According to r²SCAN, Mo2Rh3Ir3 [Pm] has an electronic density of states N(EF) with SO coupling of 0.68 per eV per atom.
At the r²SCAN+rVV10 level, AgCuSn2Se4 [Fmm2] shows an Ag 4d electron count per atom (filled states) of 9.9, an occupied Ag 4d band centre relative to EF of -3.82 eV, a Cu 3d electron count per atom (filled states) of 9.8, an occupied Cu 3d band centre relative to EF of -1.97 eV, a Sn 5s electron count per atom (filled states) of 1.6 and an occupied Sn 5s band centre relative to EF of -7.05 eV.
According to r²SCAN+rVV10, YBaS2 [#166] has a DOS(EF) of 0.36 per eV per atom.
According to r²SCAN, lonsdaleite-type Sn has a solar absorptance of an opaque sample of 53 %, a visible light transmittance of a 10 nm film of 19 %, a bandwidth of hyperbolic dispersion of 0.00 eV and a mean imaginary part of the interband dielectric function from 800 to 2500 nm of 5.7.